DFT results

| crystal | symmetry | case | functional | remark | result |
|---|---|---|---|---|---|
| BiLa₂O₂ | I4/mmm, no. 139 | - | PBEsol+SOC | - | electronic DOS in a window of about ±0.2 eV centered on the Fermi energy 0.171 states/eV per atom |
| Zn5Ag | P4/mmm | on the lattice of Au5Ag | optPBE-vdW | - | electronic DOS in a window of about ±0.2 eV centered on the Fermi energy 0.377 states/eV per atom |
| CdMn₂Ge | I4mm, no. 107 | - | hybrid DFT (HSE06) | doubtful: the cells may be in different spin or electronic states, so their differences needn't come from the stated change | electronic DOS in a window of about ±0.2 eV centered on the Fermi energy 0.221 states/eV per atom; mean magnitude of the group velocity on the Fermi surface 3.096 10⁵ m/s |
| Mo₃W₅ | Pm, no. 6 | - | HSEsol | - | electronic DOS in a window of about ±0.2 eV centered on the Fermi energy 0.307 states/eV per atom |
| Zn₂BaGe₂ | I4/mmm, no. 139 | - | LDA (VWN) | - | electronic DOS in a window of about ±0.2 eV centered on the Fermi energy 0.206 states/eV per atom |
| AuGeAs2 | C2/m | +0.75% biaxial strain in the (010) plane | optB88-vdW | - | electronic DOS in a window of about ±0.2 eV centered on the Fermi energy 0.373 states/eV per atom; mean magnitude of the group velocity on the Fermi surface 8.505 10⁵ m/s |
| B19 IrMo | - | - | DFT (LDA) | - | electronic DOS in a window of about ±0.2 eV centered on the Fermi energy 0.666 states/eV per atom; mean magnitude of the group velocity on the Fermi surface 5.530 10⁵ m/s |
| V₄NbTi | F4̄3m, no. 216 | on the lattice of TiNbCr4 | DFT (LDA) | - | electronic DOS in a window of about ±0.2 eV centered on the Fermi energy 1.490 states/eV per atom |
| hexagonal YSi₂ | - | +3.6% uniaxial strain along [1-100] | DFT (LDA) | - | electronic DOS in a window of about ±0.2 eV centered on the Fermi energy 0.486 states/eV per atom; mean magnitude of the group velocity on the Fermi surface 7.166 10⁵ m/s; longitudinal stress in uniaxial tension (+) or compression (−) -1.268 GPa |
| Ba4Pt | P2/m | - | AM05+U | - | electronic DOS in a window of about ±0.2 eV centered on the Fermi energy 0.795 states/eV per atom |
| BaPt3Cu2 | P6/mmm | - | WC+SOC | - | electronic DOS in a window of about ±0.2 eV centered on the Fermi energy 0.539 states/eV per atom |
| GaCoMn₂ | F4̄3m, no. 216 | +2.4% biaxial strain in the (111) plane, other dimensions held | LAK | - | electronic DOS in a window of about ±0.2 eV centered on the Fermi energy 0.739 states/eV per atom; mean magnitude of the group velocity on the Fermi surface 3.092 10⁵ m/s; spin polarization near the Fermi level -48.72 %; max. atomic spin moment ms 3.707 μ_B |
| YZrNb2Ge2 | P4mm | - | LDA (VWN) | - | electronic DOS in a window of about ±0.2 eV centered on the Fermi energy 0.770 states/eV per atom |
| AgCs₃Te | P6₃/m, no. 176 | - | rev-vdW-DF2 | doubtful | electronic DOS in a window of about ±0.2 eV centered on the Fermi energy 0.364 states/eV per atom |
| Ga₃La₂Sc | P4/mmm, no. 123 | - | hybrid DFT (HSE06) | - | electronic DOS in a window of about ±0.2 eV centered on the Fermi energy 0.409 states/eV per atom; isotropic shear modulus μ (Hill approximation) 38.24 GPa; polycrystalline Young's modulus (Hill) 95.37 GPa; single-crystal elastic constant C11 89.91 GPa; single-crystal elastic constant C12 51.35 GPa; single-crystal elastic constant C13 43.47 GPa |
| Au₂MoTa | Pmmm, no. 47 | on the lattice of TaMoIr2 | DFT (r2SCAN) | - | electronic DOS in a window of about ±0.2 eV centered on the Fermi energy 0.836 states/eV per atom; mean magnitude of the group velocity on the Fermi surface 3.851 10⁵ m/s; Drude plasma energy ħω_p averaged over directions 5.718 eV; direction-averaged ρλ 7.920 10⁻¹⁶ Ω m² |
| V₄C₃ | C2/m, no. 12 | - | r²SCAN-L | - | electronic DOS in a window of about ±0.2 eV centered on the Fermi energy 0.597 states/eV per atom |
| Al₃RuFe₂ | P4/mmm, no. 123 | - | AM05 | - | electronic DOS in a window of about ±0.2 eV centered on the Fermi energy 0.946 states/eV per atom; spin polarization near the Fermi level -49.63 %; max. atomic spin moment ms 0.775 μ_B |
| Ga₃RhZr₃Ge₂ | P6̄2m, no. 189 | - | MS-PBEl | - | electronic DOS in a window of about ±0.2 eV centered on the Fermi energy 0.724 states/eV per atom |
| C54 TiGe₂ | Fddd, no. 70 | - | hybrid DFT (HSE06) | - | electronic DOS in a window of about ±0.2 eV centered on the Fermi energy 0.272 states/eV per atom |
| IrMn₂Ge | P4/mmm, no. 123 | - | DFT (PBEsol) | - | electronic DOS in a window of about ±0.2 eV centered on the Fermi energy 0.583 states/eV per atom; mean magnitude of the group velocity on the Fermi surface 3.037 10⁵ m/s; spin polarization near the Fermi level -41.31 %; isotropic shear modulus μ (Hill approximation) 102.4 GPa; polycrystalline Young's modulus (Hill) 266.9 GPa; single-crystal elastic constant C11 319.4 GPa |
| VInO2 | R-3m | - | hybrid DFT (HSE06) | doubtful: the cells may be in different spin or electronic states, so their differences needn't come from the stated change | electronic DOS in a window of about ±0.2 eV centered on the Fermi energy 0.034 states/eV per atom |
| LaSrO₄ | Cm, no. 8 | +2.25% biaxial strain in the (100) plane | DFT (r2SCAN) | doubtful: the average over energy may be far from the value at the Fermi level itself, and can even change the other way | electronic DOS in a window of about ±0.2 eV centered on the Fermi energy 1.135 states/eV per atom |
| NiRhP | P4/nmm, no. 129 | - | revTPSS | - | electronic DOS in a window of about ±0.2 eV centered on the Fermi energy 0.129 states/eV per atom |